DFT results

With DFT-r2SCAN, we obtain for monoclinic dicopper tin trisulfide a copper phonon band centre of 112 cm^-1, a tin phonon band centre of 133 cm^-1 and a sulfur phonon band centre of 257 cm^-1.